Ni6Zn2Ge (P-62m) was studied in DFT-r2SCAN, where its mean Bader charge (Ni) equals -0.10 e, its mean Bader charge (Zn) equals 0.22 e and its mean Bader charge (Ge) equals 0.13 e.